First-principles data

- NbS₂Br₂ [C2/m]: r²SCAN+rVV10 hole mass (along [101]) 1.4 m_e, hole mass (along b) 4.9 m_e, hole mass (at 4° from [10−1]) 10 m_e
- LiAgSO₄ [I4̄]: r2SCAN hole mass (in the ab plane) 12 m_e, hole mass (along c) 5.3 m_e
- BaCd2Ti2O7 [Imm2]: r2SCAN hole mass (along a) 1.8 m_e, hole mass (along b) 41 m_e
- Na₂NpGeTe₄ [P2/m]: r²SCAN+rVV10 hole mass (along b) 0.52 m_e, hole mass (at 5° from the normal to the bc plane) 0.60 m_e, hole mass (at 5° from c) 1.5 m_e